DFT results

r²SCAN run on LaZrSbO6 in P312 finished: net magnetic moment μ = 0.00 μB/atom
GGA-PBEsol run on Ag3Pd4O12 in Immm, orthorhombic finished: net magnetic moment μ = 0.00 μB/atom
HSEsol run on BaMg4GeSb2 in P4/mmm, tetragonal finished: net magnetic moment μ = 0.00 μB/atom
r²SCAN run on Rb2BaOsO6 in R-3, rhombohedral finished: net magnetic moment μ = 0.00 μB/atom
r²SCAN run on Cu3VTe2Se2 in Cmm2, orthorhombic finished: net magnetic moment μ = 0.00 μB/atom
r²SCAN run on SrZn2Sb2 in P-3m1 finished: net magnetic moment μ = 0.00 μB/atom
GGA-PBE run on HfWOs in Cmmm, orthorhombic finished: net magnetic moment μ = 0.00 μB/atom
r²SCAN run on LiMgRhCl6 in P2/c, monoclinic finished: net magnetic moment μ = 0.00 μB/atom
r2SCAN+U run on BeFe2(TeO3)4 in Cc, monoclinic finished: net magnetic moment μ = 0.00 μB/atom
r²SCAN run on CsAgF3 in Pm-3m finished: net magnetic moment μ = 0.00 μB/atom
r2SCAN+D4 run on Sb2SiO5 in Cmc21, orthorhombic finished: net magnetic moment μ = 0.00 μB/atom
r2SCAN+rVV10 run on K2CuInCl6 in Fm-3m, cubic finished: net magnetic moment μ = 0.00 μB/atom
GGA-PBE run on NbCrCo2Sb2 in I-42d, tetragonal finished: net magnetic moment μ = 0.50 μB/atom
r²SCAN run on SrMn2N2 in I4/mmm, tetragonal finished: net magnetic moment μ = 0.00 μB/atom
HSEsol run on Cu2CdHfTe4 in I-42m, tetragonal finished: net magnetic moment μ = 0.00 μB/atom
r2SCAN+rVV10 run on RaGa2Te4 in I-4, tetragonal finished: net magnetic moment μ = 0.00 μB/atom
HSE run on LuTaO4 in P21212, orthorhombic finished: net magnetic moment μ = 0.00 μB/atom
r2SCAN+rVV10 run on FeV2Se4 in C2/m, monoclinic finished: net magnetic moment μ = 0.00 μB/atom
r2SCAN+rVV10 run on 2H-NbSe2 (remark: the magnetic order is undecided) finished: net magnetic moment μ = 0.30 μB/atom
r2SCAN+U run on Li4Fe3O8 in P1, triclinic finished: net magnetic moment μ = 0.00 μB/atom
r²SCAN run on Sm2(O2)3 in R-3c, rhombohedral (remark: 4f moments left out) finished: net magnetic moment μ = 0.00 μB/atom
r²SCAN run on NiPCl7 in P63, hexagonal finished: net magnetic moment μ = 0.22 μB/atom
r²SCAN run on Ni4As3P5 in R3, rhombohedral finished: net magnetic moment μ = 0.00 μB/atom
HSEsol run on Cs2CuInBr6 in P4/mmm finished: net magnetic moment μ = 0.00 μB/atom
r²SCAN run on BaSi2S5 in I-42d, tetragonal finished: net magnetic moment μ = 0.00 μB/atom
r²SCAN run on Os2MnSn in Fm-3m, cubic finished: net magnetic moment μ = 0.00 μB/atom
r²SCAN run on K2Ge4O7 in P-3, trigonal finished: net magnetic moment μ = 0.00 μB/atom
HSEsol run on K4InBr5 in I4/m, tetragonal finished: net magnetic moment μ = 0.00 μB/atom
GGA-PBE run on Ru3IrSi2 in P4/mmm finished: net magnetic moment μ = 0.00 μB/atom
GGA-PBE run on GeNb3S6 in P63/mcm, hexagonal finished: net magnetic moment μ = 0.00 μB/atom
r2SCAN+U+rVV10 run on Rb4FeSbCl12 in P4/mmm, tetragonal finished: net magnetic moment μ = 0.00 μB/atom
r2SCAN+U run on Sr3Cr2W2O12 in Pn-3m, cubic finished: net magnetic moment μ = 0.00 μB/atom